Computed values

1. TaIrCoZn in F-43m: PBEsol incompressibility 245 GPa
2. PtPd3Ge4 in Pm: r2SCAN density of electronic states g(E) within roughly 0.2 eV on either side of the Fermi level 0.260 states/eV per atom
3. YLuSb in P4/nmm, on the lattice of YScSb: HSE06 computed Eg 0.0 eV
4. SnGe3Si10 in R3m, +1% biaxial strain in the (0001) plane: r2SCAN density of electronic states g(E) within roughly 0.4 eV on either side of the Fermi level 0.067 states/eV per atom, strain energy Es 2.551 meV atom⁻¹, mean in-plane normal stress in the tension-positive convention 1.938 GPa
5. SrGeF in R-3m: DSH computed Eg 1.2 eV
6. BaYAlO4 in I4mm: HSE06 E_form -3.2 eV per atom
7. LaBiIn2O6 in Pmn21, +1% biaxial strain in the (010) plane, other dimensions held: HSE06 optical absorption threshold at 10 per micron 4.443 eV, R at 589 nm 16.05 %, n(589 nm) 2.337, extinction coefficient at 589 nm 0.000, n(193 nm) 2.539, extinction coefficient at 193 nm 1.295
8. Pb4Cd2O4BrCl3 in P1, +1.5% biaxial strain in the (010) plane, other dimensions held: DSH computed Eg 4.1 eV